When I replacing Br (I$_{\mathrm{Br}}$) (site 2 of 2) in Bi1 Br6 In1 Tl2 (R3) (1 in 18) is calculated with r2SCAN, the lattice constant a is 8.155 Å, the lattice constant c is 20.73 Å, the mean distance from the doped site to its 4 nearest neighbours is 3.372 Å and the change in volume per atom is 0.762 %.
When Ge3 La1 Os1(100) surface (I4mm) (13.2 Å film) is calculated with rMS-RPBEl, the work function is 3.98 eV.
When Al4 Co1 Ni2(0001) surface (R-3m) (19.4 Å film) is calculated with MACE-MPA-0 (machine-learned potential), the surface energy is 1.59 J/m2.
When Bi2 La4 Sb2 Sc1 Zr3 (C2) is calculated with HSEsol (remark: doubtful: the cell and its end members may not have kept one structure), the energy of mixing from La2Sc2BiSb and La2Zr2BiSb in the I4mm structure is 17.49 meV/atom.
We ran HSE06 on C8 Nb15 Ta1 (Cm) and found that its density of states within about 0.4 eV of the Fermi level is 0.222 states/eV per atom.
We ran r2SCAN on Fe substituting for Ni in BaNi2Ge (R-3m) (1 in 16) and found that its density of states within about 0.4 eV of the Fermi level is 0.644 states/eV per atom, its spin polarisation near the Fermi level is -0.23 %, its net spin moment of the cell is 2.674 μB and its largest spin moment on one atom is 2.771 μB.
When a neutral Se vacancy (next to 3 V) in PtV2Se6 (C2/m) (27-atom cell) is calculated with PBEsol+DMFT, the largest lasting moment of a d shell in the paramagnet is 1.213 μB and the largest instantaneous moment of a d shell is 2.138 μB.
We ran HSE12 on Ca2N (R-3m) and found that its density of states within about 0.4 eV of the Fermi level is 0.203 states/eV per atom.
We ran PET-OMat-S (machine-learned potential) on Pt5 Zn1 (P4/mmm) and found that its shear modulus (Hill average) is 56.04 GPa, its Young's modulus (Hill average) is 154.9 GPa, its elastic constant C11 is 326.4 GPa, its elastic constant C12 is 134.9 GPa, its elastic constant C13 is 195.5 GPa and its elastic constant C33 is 258.7 GPa.
We ran PBEsol on Ti replacing Ta (Ti$_{\mathrm{Ta}}$) in Al4 Sc1 Ta2 (I4/mmm) (1 in 8) and found that its density of states within about 0.4 eV of the Fermi level is 0.526 states/eV per atom.
We ran HSE12s on a thin film exposing the (100) face of Ni1 Rh4 Zn1 (about 13 Å thick (on the ordered crystal's own axes)) and found that its work function is 4.78 eV.
When Al3 Ba2 H3 Ra1 Si3 (R3) is calculated with HSE06, the formation energy is -0.48 eV/atom.
We ran HSE06 on N2 Te3 Y4(010) surface (C2/m) (4.0 Å film) and found that its computed band gap is 2.92 eV.
We ran r2SCAN+D3(BJ)-ATM+SOC on Ba replacing K (Ba$_{\mathrm{K}}$) in Ag2 K1 Rb3 Sb2 (Pm) (1 in 4) and found that its computed widest gap near the Fermi level is 1.368 eV and its computed gap between filled and empty levels is 0.000 eV.
When Cd3 Gd1 (P6$_{3}$/mmc) is calculated with r2SCAN, the density of states within about 0.2 eV of the Fermi level is 0.521 states/eV per atom, the spin polarisation near the Fermi level is -12.01 % and the largest spin moment on one atom is 6.916 μB.
When a (001) film of Ti3Zn2O (about 8 Å thick (on the ordered crystal's own axes), with Cr for the outermost Ti) is calculated with HSE06 (remark: doubtful), the work function is 4.01 eV.